Simulation summary

formula; symmetry; system; functional; result
Co₆MoSi₆; P6/mmm; -; DFT-PBEsol; density of states within about 0.4 eV of the Fermi level 0.631 states/eV per atom
Hf2TiSe6; P-3m1; +0.8% biaxial strain in the (11-20) plane; PBE+D3(BJ); "energy relative to the unstrained cell 0.664 meV/atom; mean in-plane stress, positive in tension 0.665 GPa"
BaCaF₄; R3̄m; (0001)-plane biaxial strain: -1%; PET-MAD-S 1.6 (machine-learned potential); "energy relative to the unstrained cell 1.190 meV/atom; mean in-plane stress, positive in tension -1.147 GPa"
PtNiGeSi; P2₁; (100)-plane biaxial strain: +3%; PET-OMat-S (machine-learned potential); volume 14.8 Å³/atom